DFT results

| Crystal | Space group | Theory | Mass density [g/cm³] | Cohesive energy per atom [eV per atom] | Density of states at the Fermi energy [per eV per atom] |
|---|---|---|---|---|---|
| Hf3Zr2CoSn3 | P63/mcm | r2SCAN | 10.13 | 5.48 | 0.644 |